formula; system; functional; remark; result
decomposition of surface-bound CH3CH(CH3)OH to surface-bound CH3C(CH3)OH and hydrogen adatom on Rh(111); -; optB88-vdW//rev-vdW-DF2; the same calculation in rev-vdW-DF2 missed its lab check; "activation energy from the adsorbed reactant 0.88 eV; apparent activation barrier, referenced to the gas-phase reactant -0.02 eV"
hexagonal La2O3; O self-interstitial, defect charge 0, at the O position coordinated by 6 lanthanum atoms at 2.73 Å; r2SCAN; such values missed their lab check; "initial-state ΔBE(O 1s) vs. defect-free crystal (single atom at r = 0.0 Å from defect center) 2.35 eV; initial-state ΔBE(O 1s) vs. defect-free crystal (single atom at r = 1.5 Å from defect center) 2.46 eV; initial-state ΔBE(O 1s) vs. defect-free crystal (single atom at r = 2.6 Å from defect center) -0.06 eV; initial-state chemical shift of the O 1s binding energy with respect to the defect-free host, averaged over 2 atoms located 3.2 Å from the center of the defect 0.02 eV; initial-state chemical shift of the O 1s binding energy with respect to the defect-free host, averaged over 2 atoms located 3.3 Å from the center of the defect 0.03 eV; initial-state chemical shift of the O 1s binding energy with respect to the defect-free host, averaged over 2 atoms located 3.4 Å from the center of the defect 0.03 eV"
an isolated pair of neutral He and Fe atoms; lowest electronic state found, the interaction energy over the bare nuclei's repulsion; scalar-relativistic r2SCAN; not checked against measurements; "screening function Φ(R = 0.05 Å) 0.693; screening function Φ(R = 0.07 Å) 0.613; screening function Φ(R = 0.1 Å) 0.517; screening function Φ(R = 0.125 Å) 0.455; screening function Φ(R = 0.15 Å) 0.404; screening function Φ(R = 0.2 Å) 0.320"
product complex of the gas-phase silylation Mo(CH2CHCH2)Cp(CO)2 + SiH4 → Mo(CH2CHCH2)(SiH3)(CO)2 + CpH; singlet spin state; ωB97X-D3(BJ); -; "H–C separation for the bond created by the reaction 1.10 Å; Mayer bond order of the H–C bond formed in the reaction 0.94"
4H-SiC(0001), with one H on each top Si atom; "reaction Si-H* + Si2Cl6 → Si-Si(SiCl3)Cl2* + HCl (ligand exchange on a hydrogen-ended surface; SiCl3 = trichlorosilyl), 0.98 nm² cell"; transition-state theory on rev-vdW-DF2//r2SCAN+rVV10; "not checked against measurements; on the hexagonally stacked one of this polytype's two terraces"; "log10(k/s⁻¹) from the adsorbed state at 300 °C -14.7; log10(k/s⁻¹) from the adsorbed state at 400 °C -10.6"
second transition state in the aqueous cleavage of the Si-N bond of Si(NHSiH3)(OSiH3)(OH)-NHSiH3 (a cluster model of silicon oxynitride) by HF2⁻; "3 further explicit waters, etchant at 1 mol/L, associative path; at this point: 2 H transfers"; B3LYP-D4/C-PCM; -; "internuclear distance of the scissile Si–N bond to the leaving group 1.733 Å; absolute value of the imaginary frequency 605 cm⁻¹"
the reaction CH3CH(CH3)NCHC* → CH3C(CH3)NCHC* + H* on Si-terminated CoSi2(111); -; optB88-vdW//rev-vdW-DF2; not checked against measurements; ΔE_rxn (species adsorbed separately) 0.46 eV
the gas-phase dissociative ionization e⁻ + SO2(OH) → SO(OH)⁺ + O + 2 e⁻; -; r2SCAN-D4//ωB97X-D3(BJ); not checked against measurements; thermodynamic threshold (T = 0 K) 12.92 eV